Computed values

Compound	Symmetry	Case	Method	Remark	Result
Mn substituted for W at the coincidence interface of tetragonal WSi2(110) and the Si-terminated 3C-SiC(111) surface	-	one solute per 0.71 nm² of interface, lattice-matched at 4:9 surface cells with a 0.2° twist, mismatch strain of -1.7% and -2.5% taken up by SiC	r2SCAN	not checked against measurements; an idealized interface, with no sites tried inside the SiC	fracture-surface segregation energy of a substitutional solute relative to bulk WSi2, solute on the WSi2 side (negative if bound) -1.49 eV
O_i point defect near the interface of a-SiO2 on a-InGaZnO4	-	5.7 Å from interface 1 on the amorphous InGaZnO4 side, bonds to 1 In, 1 O, 1 Zn in charge state +2 and to 2 Ga, 1 In, 1 Zn in charge state -2	r2SCAN	one site in one model; a metastable level in HSE06; the glass itself may hold the carrier; not converged with the cell's size; an unsure charge correction; its depth differs with its charge; the same calculation in HSE06 missed its lab check	+2/+1 trap level above the valence band edge of amorphous InGaZnO4 0.42 eV
wurtzite GaN	P63mc	B on Ga's site next to S on N's site, charge +1, Cs symmetry, local vibrational mode: the 4th highest of 8, mainly a stretch of S-B, in a phonon gap	r2SCAN	-	fractional contribution of the defect's boron atom to the kinetic energy of the mode 0.43; fractional contribution to the kinetic energy of the mode from one nitrogen atom located 1.60 Å from the defect boron 0.13; KE(N)/KE(mode) for N at 1.59 Å from defect B (higher ratio of 2 such atoms) 0.13; fractional contribution to the mode's kinetic energy from the smaller contributor of 2 nitrogen atoms 1.59 Å from the defect's boron 0.11; fractional contribution to the kinetic energy of the mode from one sulfur atom located 2.09 Å from the defect boron 0.03; vibration angle of the defect's B atom with respect to the c-axis 53 °
gaseous IrCp(CO)(thf)	-	name: carbonyl(cyclopentadienyl)(tetrahydrofuran)iridium	binary-encounter-Bethe (BEB) theory on G0W0 levels//ωB97X-D3(BJ)	not checked against measurements	σ_ion (total, electron impact, 8 eV) 0.914 Å²; σ_ion (total, electron impact, 10 eV) 2.61 Å²; σ_ion (total, electron impact, 12 eV) 4.62 Å²; σ_ion (total, electron impact, 15 eV) 8.46 Å²; σ_ion (total, electron impact, 20 eV) 15.9 Å²; σ_ion (total, electron impact, 30 eV) 26.8 Å²
monoclinic ZrO2(-111) hydroxylated to 4.5 bridged OH groups/nm²	-	C atom (bonded to 2 H, C and Ga; C-C 1.53 Å, C-Ga 1.98 Å; one of 2 alike) of intact adsorbed GaEt3, at a coverage of 0.75/nm²	r²SCAN on r²SCAN+rVV10 geometries	a bond of the surface opens	Bader effective charge of carbon in the ground state -0.36 e; net Bader charge of the core-ionized carbon atom, core-hole charge included -1.13 e; Bader electrons gained by the adsorbate upon core-hole creation (overestimates the charge transfer) 0.12; peak-to-peak variation of the initial-state carbon 1s shift among like atoms 0.40 eV
the reaction Ti(CH3NCH2)(N(CH3)2)Cl2* → Ti(N(CH3)2)Cl2* + CH3NCH2* on Si-terminated C49-TiSi2(021) (axes a < c < b)	-	-	optB88-vdW//rev-vdW-DF2	the same calculation in rev-vdW-DF2 missed its lab check	forward activation barrier from the adsorbed reactant 0.65 eV
the reaction MoCp2* + H* → Mo(Cp)* + CpH* on Mo(111)	-	-	harmonic transition-state theory on optB88-vdW//rev-vdW-DF2	the same calculation in rev-vdW-DF2 missed its lab check on barriers; an adsorbate's ring lies on the surface, and has nearly left its metal; the saddle is only one stage's, and another may be higher; DFT didn't follow the whole path	log10 of the forward rate constant in s⁻¹ at 200 °C, per site at unit coverages -2.4; log10 of the forward rate constant in s⁻¹ at 300 °C, per site at unit coverages 0.3; log10 of the forward rate constant in s⁻¹ at 400 °C, per site at unit coverages 2.1
otherwise Cl-covered Si(001)-2×1	-	reaction P(SiH3)3(g) → P(SiH3)2* + SiH3* (dissociative adsorption) at the two atoms of one dimer (bare Si and bare Si), 2.36 nm² cell	r²SCAN+rVV10	-	new P-Si bond length in the product 2.24 Å; length of the new Si-Si bond in the product 2.35 Å
2H-AlN	-	Al-site Ca neighboring Al-site Ti (CaAl–TiAl), charge +1, spin 1/2, about C1 symmetry, nucleus: N with 4 Al at 1.85 to 1.90 Å, 2.79 Å from the atom with the most spin	r²SCAN on HSE06 geometries	-	¹⁴N quadrupole coupling constant e²qQ/h 0.10 MHz; Voronoi spin population of the atom 0.057 electrons
4H-SiC	P63mc	Be on Si's site next to vanadium (V, which isn't a vacancy) on Si's site, 4H polytype, charge -1, on the Si site with 4 C at 1.88 to 1.89 Å and the Si site with 4 C at 1.89 to 1.90 Å, atom: V with 4 C at 1.83 to 1.99 Å, part of the defect	PBEsol ΔSCF on r²SCAN geometries	such values missed their lab check, which had only other elements; less sure, as charge may have moved towards the hole	V 2p core-level binding-energy shift relative to vanadium (V) on the Si site at charge +1 -0.97 eV
Re	P63/mmc	O migration by the interstitial mechanism, at the highest saddle for diffusion along [001], O next to 3 Re	r2SCAN	-	partial charge on oxygen from Bader analysis -1.07 e; O Bader volume 7.2 Å³
monoclinic HfO2	P21/c, monoclinic	H interstitial (H_i), defect charge of -1	r²SCAN + T-matrix	not checked against measurements; the defect's scattering is probably a little low; a charged defect's resonance can depend on the cell's size; the host's anharmonic force constants fit less well than usual	lowest-lying phonon scattering resonance frequency, phase-shift derived, sharp or broad 3.0 THz
hexagonal La2O3	-	La-site Ni (NiLa), spin magnetic moments of 3 and 2 μB in charge states 0 and -1, respectively	HISS	the carrier changes its orbital on the way; from an extrapolated curve; such barriers missed their lab check, and real ones can be far lower	ΔE_b for electron capture, q = 0 (classical, from potential energy curves along the configuration coordinate) 1.30 eV
gallium zinc oxide (amorphous, 1 Ga per 2 Zn)	-	Ga atom (neighbours O at 1.83, 1.85, 1.86 and 2.01 Å; nearest metal Zn at 3.15 Å; 3.86 Å from the defect) at an O vacancy (charge +2; the missing O was bonded to 1 Ga and 2 Zn; nearest metals Ga at 1.9 Å, Zn at 2.6 Å, Zn at 3.0 Å, Ga at 3.0 Å and Zn at 3.6 Å)	HSE06 on r²SCAN geometries	such values missed their lab check; a learned potential made the glass	⁷¹Ga quadrupolar coupling constant C_Q 25.9 MHz; asymmetry parameter η of the electric field gradient tensor 0.32
Mg on S's site in free-standing monolayer 2H-MoS2	-	-	r²SCAN+rVV10 with spin–orbit coupling	such values missed their lab check	charge-state transition level (2+/+) referenced to the VBM -0.61 eV; charge-state transition level (2+/+) under the CBM 2.34 eV; vacuum-referenced (+2/+1) charge transition level -6.73 eV; charge-state transition level (+/0) referenced to the VBM 0.41 eV; charge-state transition level (+/0) under the CBM 1.31 eV; vacuum-referenced (+1/0) charge transition level -5.71 eV
vanadium interstitial in amorphous Mo2C	-	seeded in the largest open-volume sites and relaxed, site-averaged	PBEsol on r²SCAN geometries	the same calculation in r2SCAN missed its lab check; a learned potential made the glass; single hops understate the barrier to diffusion	E_m of the easiest single hop 2.18 eV; transition-state solution energy for the easiest hop, relative to bulk vanadium 2.15 eV
Σ3 (55-1)/(117)[1-10] asymmetric tilt grain boundary in fcc Cu	-	stretched perpendicular to the GB plane at 0 K, in-plane lattice parameters fixed, bicrystal of 53 sites, 2.5 Å minimum width, GBs 13 Å apart, energy cutoff of 450 eV, strain measured from the undoped bicrystal length, tension taken as positive	RPBE	-	stress along the loading direction at 0% strain -0.2 GPa; stress along the loading direction at 3% strain 3.8 GPa; stress along the loading direction at 6% strain 6.9 GPa; stress along the loading direction at 9% strain 9.6 GPa; stress along the loading direction at 12% strain 11.8 GPa; stress along the loading direction at 12.75% strain 10.7 GPa
sapphire (Al2O3)	-	O-site C neighboring an O vacancy defect (CO–VO), spin state with total moment 0 μB for defect charge +2 and 1 μB for defect charge +1, metastable form of the defect at charge +2	DD-r²SCAN	-	ΔQ (+2/+1) 4.24 amu^½ Å; maximum atomic displacement between charge states +2 and +1 0.71 Å
hafnium zirconium oxide (HfZrO4)	Pc, monoclinic	Hf-site Ge (GeHf), spin magnetic moments of 1 and 0 μB in charge states +1 and 0, respectively	HISS	such values missed their lab check	emission linewidth at 0 K for electron capture by the +1 charge state 0.56 eV
OH/H-terminated Ge(100)-(2×1) (one of each per dimer, all OH on the same side of the dimer row)	-	N atom (in C8H24N4Ta; bonded to 2 C and Ta; one of 4 alike) of the adsorbed product of the step O-H* + Ta(NMe2)5 → O-Ta(NMe2)4* + HNMe2, at a coverage of 0.78/nm²	r²SCAN on r²SCAN+rVV10 geometries	the product may have lower forms	Bader effective charge of nitrogen in the ground state -1.26 e; net Bader charge of the core-ionized nitrogen atom, core-hole charge included -1.19 e; Bader electrons gained by the adsorbate upon core-hole creation (overestimates the charge transfer) 0.13; peak-to-peak variation of the initial-state nitrogen 1s shift among like atoms 0.38 eV
c-In2O3	-	In-site Zr neighboring a native O interstitial (Zr_In–O_i), charge -1, on the In site with 6 O at 2.13 to 2.23 Å, atom: In with 7 O at 2.14 to 2.58 Å, 2.1 Å from the defect	HSE06 ΔSCF on r²SCAN geometries	such values missed their lab check, which had only other elements	indium 3d core-electron binding energy minus its value at the same site in the defect-free lattice -0.57 eV; In 3d core-level binding energy shift relative to the average over In sites in the perfect crystal -0.56 eV
CH2CNCCH adsorbed on CoSi2(110) exposing both Co and Si atoms	-	-	detailed balance with unit sticking on rev-vdW-DF2	this method missed its lab check on binding energies	log10 k_des (s⁻¹) at 200 °C -22.5; log10 k_des (s⁻¹) at 300 °C -14.9; log10 k_des (s⁻¹) at 400 °C -9.7
niobium silicide (NbSi2)	P6222, hexagonal	Cd in solid solution, Δμ_i ≤ 0 and vacancy E_f ≥ 0 as the only bounds on the rich limits, no limits from other compounds	optB86b-vdW on r²SCAN geometries	not checked against measurements	activation energy for interstitial diffusion at equilibrium under Nb-rich conditions, referenced to the most stable site 5.02 eV; activation energy for interstitial diffusion at equilibrium under Si-rich conditions, referenced to the most stable site 4.22 eV
Ru(C6H6)* → Ru* + C6H6* on the Ru(10-11) surface	-	-	harmonic transition-state theory on optB88-vdW//rev-vdW-DF2	the same calculation in rev-vdW-DF2 missed its lab check on barriers; an adsorbate's ring lies on the surface, and has nearly left its metal; an earlier saddle may be higher	log10 k_fwd (s⁻¹) at 200 °C 11.4; log10 k_fwd (s⁻¹) at 300 °C 11.7; log10 k_fwd (s⁻¹) at 400 °C 11.9
the gas-phase insertion NiCl2 + SiHCl → Ni(SiHCl2)Cl	-	-	PBE0-D3(BJ)//ωB97X-D3(BJ)	the same calculation in ωB97M-V missed its lab check on transition metals' reaction enthalpies; an atom bridges the metal and another atom in the product	heat of reaction ΔH at 298 K -191.5 kJ mol⁻¹
gas-phase silylation Ni(acac)2 + SiH2Cl2 → Ni(SiHCl2)(acac) + Hacac, with Hacac as the enol form of acetylacetone	-	Hacac: acetylacetone (enol), acac: acetylacetonate	PW6B95-D3(BJ)//ωB97X-D3(BJ)	not checked against measurements; a ground state's spin is unsure; an atom bridges the metal and another atom in the product	heat of reaction ΔH at 298 K 126.0 kJ mol⁻¹
polar orthorhombic (Pca21) Hf0.5Zr0.5O2 with Sc on 12.5% of the cation sites and compensating vacancies on 3.12% of the O sites	-	(111) film at 0% biaxial strain, one quasi-random Hf14Zr14Sc4O62 cell, uniform polarization reversal through the tetragonal structure	HSE06 on r²SCAN+rVV10 geometries	not checked against measurements	energy barrier to polarisation reversal, ΔE_b 26.1 meV per formula unit
InF3(01-12)	-	ligand transfer F* + SiCl3(CH3) → Cl* + SiFCl2(CH3), which hands Cl to a top In atom (originally bonded to 6 F), 1.17 nm² cell	rev-vdW-DF2//r²SCAN+rVV10	r2SCAN+rVV10 missed its lab check on barriers	reaction barrier with respect to the adsorbed reactant 0.31 eV; ΔE_TS (relative to the separated reactants) -0.10 eV; reverse barrier from the adsorbed products 0.90 eV
cleavage of the Ge–Si bond by HF in water for the GeH2(SiH3)-SiH3 cluster model of SiGe	-	direct mechanism with no adduct intermediate, 2 additional explicit waters, etchant concentration 1 mol/L	PBE0-D3(BJ)/SMD//B3LYP-D4	this method missed its lab check; the change with temperature is unreliable; ωB97M-V's barriers for Ge and SiGe are far above those from measured etch rates	log10 of the Eyring rate constant per bond (s⁻¹) at 80 °C and 1 M etchant -16.2
aqueous [Zn(C6H18N4)(H2O)2]²⁺	-	distorted octahedral, singlet, ligand bound by 4 amine N; ligand, in any protonation state: triethylenetetramine	ωB97M-V/SMD//B3LYP-D4 with no outer waters	-	IAO-derived charge on the zinc atom 1.50 e; intrinsic atomic orbital charge on the triethylenetetramine ligand 0.40 e; mean IAO partial charge on the H₂O ligands 0.05 e; IAO partial charge of the most positively charged hydrogen atom 0.429 e
reaction Al(CH3CH(CH2)CH3)3* → Al(CH3CH(CH2)CH3)2* + CH3CH(CH2)CH3* on Al-terminated RuAl(100) precovered with 1.2 dmbd per nm²	-	1.61 nm² cell, dmbd: 2,3-dimethylbutadiene	rev-vdW-DF2	this method missed its lab check on clean surfaces' barriers; any barrier to entering the layer is left out	E_a,app (from the gas-phase reactant) 0.03 eV
monoclinic (P21/c) ZrO2 supercell with 12.5 Al atoms per 100 cation sites and 3.12 compensating vacancies per 100 O sites, with the dopants filling consecutive cation planes stacked along [001] of the polar phase	-	Zr28Al4O62 supercell, zero stress	HSE06	not checked against measurements; the monoclinic phase is strongly distorted	average high-frequency dielectric constant ε_∞ 4.29